Computed values

| Compound | Space group | System | Functional | Remark | Result | expt. |
|---|---|---|---|---|---|---|
| AlB2-type titanium diboride | - | - | DFT (r2SCAN) | - | net moment 0.0 μB/atom | - |
| Ca4Pd3Cu | Pmm2 | interstitial Mg (Mg_i) | DFT (r2SCAN) | - | change of the cell's net moment with one Mg atom added 0.00 μB | - |
| ZnInAsTe | Pmn21 | - | hybrid DFT (HSE06) | - | calculated band gap 1.1 eV | - |
| tin(II) telluride | Pnma | - | G0W0 with spin-orbit coupling | - | calculated band gap 0.5 eV | SnTe (phase not stated): band gap = 0.3 eV (4.2 K, direct, band order inverted at L) |
| NiVO4 | C2/m | - | DFT (r2SCAN) | - | bulk modulus 145 GPa | - |
| ZrMn4Al8 | I4/mmm | - | DFT (r2SCAN) | - | spin polarisation of the current, negative for the minority spin 42 %; lowest plasma frequency of any direction 3.00 eV; highest plasma frequency of any direction 3.48 eV; resistivity times mean free path 19.3 10⁻¹⁶ Ω m²; resistivity times mean free path, along the best axis 18.1 10⁻¹⁶ Ω m²; resistivity times mean free path, along the worst axis 22.2 10⁻¹⁶ Ω m² | - |
| Sc5Cu2 | C2/c | (100) surface | RPA, on RPBE's structures | - | adsorption energy of CO in the RPA -2.58 eV | - |
| SmBiO4 | C2/c | - | r2SCAN+rVV10 | 4f levels left out | calculated band gap 1.2 eV | - |
| Zr4Cu2In5 (10-2) surface | P2/m | - | DFT (r2SCAN) | - | surface energy 1.3 J/m2 | - |
| Nb3Mo7 (101) surface | C2/m | - | r2SCAN+rVV10 | - | work function 4.6 eV | - |
| Zr2Mn3Ir | R-3m | (10-17) surface | DFT (r2SCAN) | - | work function 3.8 eV | - |
| Hf5GaSb3 | P63/mcm | - | DFT (r2SCAN) | - | density 11.99 g/cm³; energy above competing phases -8 meV/atom; cohesive energy 5.32 eV/atom; states at Fermi level 0.35 per eV per atom | density = 12.398 g/cm³ (hexagonal, X-ray density) |
| LaIn3I6 (10-3) surface | P21/c | - | r2SCAN+rVV10 | - | surface energy 0.2 J/m2 | - |
| Sr5Bi3N | I4/mcm | - | r2SCAN+rVV10 | - | net moment 0.0 μB/atom | - |
| NaErP2S6 | P-1 | - | r2SCAN+rVV10 | 4f moments left out | net moment 0.0 μB/atom | - |
| Nb2MnFe3 | P63/mmc | - | DFT (r2SCAN) | - | energy of formation 0.0 eV/atom | - |